Calculated properties

| Compound | Symmetry | Case | Method | Remark | Result |
|---|---|---|---|---|---|
| SiBr2I* → SiBrI* + Br* on the Si/Ti-terminated C54-TiSi2(131) surface (lattice parameters a < b < c) | - | - | harmonic transition-state theory on RPBE//rev-vdW-DF2 | - | base-10 logarithm of the forward reaction rate constant in s⁻¹ at 200 °C 11.0; base-10 logarithm of the forward reaction rate constant in s⁻¹ at 300 °C 11.2; base-10 logarithm of the forward reaction rate constant in s⁻¹ at 400 °C 11.4 |
| reaction Ni(CH2CHCH2)Cp(g) + 3/2 (CH3)3CNH2(g) → Ni(s) + 25/6 CH3CHCH2(g) + 3/2 HCN(g) | - | - | ωB97M-V with measured sublimation enthalpies | this method missed its lab check | enthalpy of reaction at 298 K 1.82 eV |
| antipolar Pbca-HfO2 with 6.25% of the host cations replaced by yttrium and 1.56% of the oxygen sites left vacant to compensate | - | in-plane lattice fixed to the polar phase's (111) plane at +1% biaxial strain, most stable orientation of this phase, one Hf30Y2O63 special quasirandom structure | DFT (PBEsol) | not checked against measurements | shortest edge length of the pseudo-cubic unit cell 5.061 Å; length of the middle pseudocubic axis 5.086 Å; pseudocubic long-axis length 5.243 Å |
| initially bare amorphous InGaZnO4, with O replaced by 2 F at 7.7 per nm² | - | recoil ejection of InF from the surface, kick along the outward normal to the group InF as a whole with ligands that it shared with its neighbours, which has 2 In-O, 3 In-F and 1 F-Zn bonds to the surface and whose In lies 1.78 Å below the highest atom, 1.16 nm² cell at 0 K | PBEsol on r²SCAN geometries | not checked against measurements; a learned potential made the glass | unrelaxed binding energy of InF (cost of removal as a neutral unit, all atoms fixed) 8.84 eV |
| polar orthorhombic (Pca21) Hf0.5Zr0.5O2 with Se on 3.12% of the anion sites | - | stress-free, one Hf16Zr16O62Se2 SQS, homogeneous ferroelectric reversal, oxygen shifting across the cation planes via the Pbcm phase | DFT-LDA | not checked against measurements | ferroelectric switching energy barrier 92.9 meV per formula unit; energy offset of the reversed-polarization state from the starting state, without dopant migration -1.2 meV per formula unit; P_s along c (ΔP/2) 56.2 μC cm⁻² |
| As dangling bond (backed by two Ga and one As) with added OH near the interface of Al2O3 on As-terminated GaAs(001) | - | GaAs side of interface 2 with Al2O3 (lower GaAs(001) face, As-terminated), distance 1.2 Å | r2SCAN meta-GGA | one site in one model; the site was built around H, so may be tight; a lower structure may be missing; the passivant doesn't stay bonded at the defect; the defect moves or rebonds away from this site; its depth differs with its charge; not checked against measurements | ΔE_pass vs. O2 and H2 molecules, Fermi level at the GaAs midgap (exothermic < 0) -3.63 eV; passivation reaction energy (negative if exothermic) from H2O, releasing 1/2 H2, Fermi level at mid-gap of GaAs -1.14 eV |
| gaseous TiCl3(NC4H8) | - | name: trichloro(pyrrolidino)titanium | binary-encounter-Bethe (BEB) theory on G0W0 levels//ωB97X-D3(BJ) | not checked against measurements | Maxwellian-averaged ionization rate coefficient at an electron temperature of 2 eV 5.1e-16 m³/s; Maxwellian-averaged ionization rate coefficient at an electron temperature of 3 eV 4.8e-15 m³/s; Maxwellian-averaged ionization rate coefficient at an electron temperature of 5 eV 3.4e-14 m³/s; Maxwellian-averaged ionization rate coefficient at an electron temperature of 10 eV 1.8e-13 m³/s |
| zinc-blende GaAs | F-43m | Ga on As's site next to S on As's site, charge 0, spin 1/2, about C1 symmetry, nucleus: As with 4 Ga at 2.45 to 2.49 Å, 3.94 Å from the atom with the most spin | HSE06 hybrid DFT | sensitive to the k-mesh; the sign means little, as η is near 1 | eQV_zz/h at the ⁷⁵As nucleus -19.1 MHz; asymmetry of the EFG tensor 0.91 |
| VN | P-6m2 | dissolved Ga, rich limits set by the pure elements or spontaneous vacancies, ignoring other compounds | r2SCAN meta-GGA | not checked against measurements | equilibrium E_a for interstitial diffusion from the ground-state site, V-rich 7.70 eV; equilibrium E_a for interstitial diffusion from the ground-state site, N-rich 10.41 eV |
| monoclinic O2Zr | #14 | Cl–C defect pair (Cl_{O}–C_{O}), charge -2, spin 1/2, on the O site with 4 Zr at a mean 2.21 Å and the O site with 3 Zr at a mean 2.09 Å, about C1 symmetry, nucleus: Cl with 3 Zr at 2.41 to 2.64 Å, 2 O at 2.63 to 2.69 Å and 1 C at 2.72 Å, part of the defect, 2.41 Å from the atom with the most spin | HSE06 hybrid DFT | the isotropic part lacks core polarization; in a test radical the isotropic part was over 25% off the all-electron value | ³⁵Cl isotropic HFCC -2.95 MHz; ³⁵Cl dipolar hyperfine constant T (A∥ = a_iso + 2T) -0.41 MHz |
| a-Ta2O5 (4.7 OH/nm²) | - | C atom (in C4H10Al; bonded to 2 H, C and Al; one of 2 alike) of the adsorbed product of the step O-H* + AlEt3 → O-AlEt2* + C2H6, θ = 0.79 nm⁻² | r²SCAN on r²SCAN+rVV10 geometries | one small patch, and a learned potential made the glass; the surface is metastable, as it has a lower form; the product may have lower forms | ground-state partial charge on C from Bader analysis -0.58 e; Bader charge of C with the core hole (hole charge included) -1.30 e; increase in the adsorbate's Bader electron population with the core hole (an overestimate of the charge transfer) 0.10 |
| clean NiAl(110) surface | - | ordered monolayer of the thiol C11H24OS (R-SH → RS* + ½ H2, R = 11-hydroxyundecyl), 4.33 molecules/nm², 1 per cell | optB88-vdW on rev-vdW-DF2 geometries | not checked against measurements | average reaction energy per adsorbate (uncoated surface and gas as reference, negative = favourable) -2.47 eV |
| alpha-Al2O3 | R-3c | C on O's site next to Ga on Al's site, charge +1, spin 1/2, about C1 symmetry, nucleus: Ga with 5 O at 1.89 to 2.11 Å and 1 C at 2.01 Å, part of the defect, 2.01 Å from the atom with the most spin | PBEsol on HSE06 geometries | this charge is never the stable one; the isotropic part lacks core polarization | ⁶⁹Ga isotropic hyperfine coupling 154 MHz; Ga-69 dipolar hyperfine constant A_dip (A∥ = A_iso + 2A_dip) 16.0 MHz |
| isolated slab with 6 metal-atom layers built from bulk ferroelectric Pca21 Hf0.5Zr0.5O2 in the (001) orientation | - | polar axis c, Hf and Zr in alternate planes, 1×2 cell, with 2 × (OH⁻ added on the positive face and H⁺ added on the negative face), doped with 1 Ta for Hf and 1 N for O per 53 Å² cell, dopants in the outermost cation layer at the polarization's negative face | one-shot HSE06 on r²SCAN+rVV10 orbitals and geometries | not checked against measurements | doping energy with monoclinic TaON as Ta reservoir and monoclinic HfO2 as product phase -0.554 eV per Ta |
| Mg on the Cu site at the (112)[1-10] symmetric tilt grain boundary of θ-CuAl2 | - | solute coverage of 1.21 nm⁻² | r²SCAN + Landauer transport | this method missed its lab check on pure metals' clean boundaries; may include another fault beside the boundary; a lower structure may exist; may not be converged | RA_doped − RA_clean 0.005 fΩ m²; resistance-area product 0.593 fΩ m²; mean reflection coefficient for electrons 37.1 %; conductance per area from the Landauer formula 0.6258 ×10¹⁵ S/m² |
| CuInP2Se6 monolayer isostructural with monolayer CuInP2S6 | - | nonpolar phase at the polar phase's lattice constants, under +1% biaxial strain | HSE06 on r²SCAN+rVV10 geometries | not checked against measurements | total-energy difference E_tot − E_tot(polar) 134.15 meV per 10-atom cell |